Computed values

r2SCAN gives rhombohedral aluminium carbide ((11-20) in-plane biaxial strain of +3.6%) (remark: doubtful) a conduction-band effective mass of 0.33 m0.
LDA gives orthorhombic GeS in Pnma (remark: doubtful) a conduction-band effective mass of 0.31 m0.
LDA gives CaVAsO6 in Cm (-1% biaxial strain in the (001) plane) (remark: doubtful) a conduction-band effective mass of 4.21 m0.
LDA predicts that orthorhombic antimony triselenide in Pnma, orthorhombic (uniaxially strained by +3% along [010], zero transverse strain) (remark: doubtful) has a conduction-band effective mass of 0.23 m0. When unstrained Sb2Se3 (Pnma) is measured, the electron mass is 2.2 m_e.
PBE gives GeSiN2O in Cm (-0.5% uniaxial strain along [100]) a conduction-band effective mass of 0.45 m0.
PBEsol predicts that TiSiN2O in Cc (remark: doubtful) has a conduction-band effective mass of 3.73 m0.
PBE gives orthorhombic ordered Sn<sub>0.5</sub>Si<sub>0.5</sub>O<sub>2</sub> in Ima2, orthorhombic a conduction-band effective mass of 0.73 m0.
r2SCAN predicts that rhombohedral Li<sub>2</sub>Na<sub>2</sub>OSe in R3m, rhombohedral (in the Na<sub>2</sub>Li<sub>2</sub>OTe lattice) has a conduction-band effective mass of 0.35 m0.
PBEsol predicts that monoclinic Sn<sub>3</sub>Ge<sub>2</sub>SiN<sub>8</sub> in Pm, monoclinic has a conduction-band effective mass of 0.19 m0.
PBE gives rhombohedral Sn<sub>3</sub>HfS<sub>8</sub> in R-3m, rhombohedral (-1.5% [1-100] uniaxial strain) a conduction-band effective mass of 0.41 m0.
PBEsol gives tetragonal AlScLa<sub>2</sub>O<sub>6</sub> in I4/m, tetragonal ((001) in-plane biaxial strain of +3%) a conduction-band effective mass of 0.75 m0.
PBE gives a 2D form of SnPbS<sub>2</sub> a conduction-band effective mass of 0.20 m0.
PBE gives monoclinic Ge<sub>2</sub>HfN<sub>4</sub> in Pm, monoclinic (+4.5% equibiaxial strain in (010), other strain components zero) a conduction-band effective mass of 0.25 m0.
PBEsol gives monoclinic Al<sub>3</sub>Ga<sub>2</sub>ScN<sub>6</sub> in Cm, monoclinic a conduction-band effective mass of 0.29 m0.
LDA gives tetragonal PZT 50/50 in I4mm, tetragonal ((001) in-plane biaxial strain of -2.4%) (remark: doubtful) a conduction-band effective mass of 0.82 m0.
r2SCAN predicts that tetragonal SnHfPb<sub>2</sub>O<sub>6</sub> in P4mm, tetragonal has a conduction-band effective mass of 0.34 m0.
LDA gives trigonal Sn<sub>3</sub>SrBa<sub>2</sub>O<sub>9</sub> in P-3m1, trigonal a conduction-band effective mass of 0.13 m0.
PBEsol gives InGa2B2N5 in I-4m2 a conduction-band effective mass of 0.28 m0.
PBE+D3(BJ) gives rhombohedral SnZn<sub>2</sub>SiO<sub>6</sub> in R3, rhombohedral ((0001) in-plane biaxial strain of +1.6%) a conduction-band effective mass of 0.24 m0.
TPSS gives orthorhombic PtNa<sub>2</sub>O<sub>2</sub> in Immm, orthorhombic ((001) in-plane biaxial strain of +1.2%) a conduction-band effective mass of 0.90 m0.
r2SCAN gives matlockite-type BaFCl in P4/nmm (at 1 GPa) a conduction-band effective mass of 0.54 m0.
LDA gives tetragonal SnZnO<sub>2</sub> in P4mm, tetragonal (remark: doubtful) a conduction-band effective mass of 0.34 m0.
LDA predicts that LiHgAs3O6 in R3 has a conduction-band effective mass of 0.84 m0.
optB88-vdW gives rhombohedral Ga<sub>2</sub>AlScN<sub>4</sub> in R3m, rhombohedral a conduction-band effective mass of 0.35 m0.
PBE gives YNbO4 in P21 a conduction-band effective mass of 1.99 m0.
LDA gives trigonal Ge<sub>2</sub>Ga<sub>2</sub>O<sub>5</sub> in P-3m1, trigonal a conduction-band effective mass of 0.97 m0.
PBEsol gives rock-salt cesium iodide ((001) in-plane biaxial strain of +3%) a conduction-band effective mass of 0.35 m0. As measured, unstrained CsI (CsCl type, Pm-3m) has an electron mass of 0.96 m_e (polaron mass).
GLLB-SC predicts that trigonal Zr<sub>2</sub>HfO<sub>6</sub> in P-3m1, trigonal (2 GPa) (remark: doubtful) has a conduction-band effective mass of 1.18 m0.
BLYP gives a 2D form of BiAs<sub>5</sub>Se<sub>2</sub>Te<sub>7</sub> (in the BiSb<sub>5</sub>Se<sub>2</sub>Te<sub>7</sub> lattice) a conduction-band effective mass of 0.14 m0.
rev-vdW-DF2 predicts that orthorhombic ZnPb<sub>2</sub>F<sub>6</sub> in Immm, orthorhombic has a conduction-band effective mass of 0.63 m0.
PBE+D3(BJ) gives W3MoS8 in Imm2 (-3% biaxial strain in the (010) plane) (remark: doubtful) a conduction-band effective mass of 0.45 m0.
RPBE predicts that trigonal ZrSn<sub>2</sub>S<sub>6</sub> in P-3m1, trigonal (in the Sn<sub>2</sub>PtS<sub>6</sub> lattice) has a conduction-band effective mass of 0.58 m0.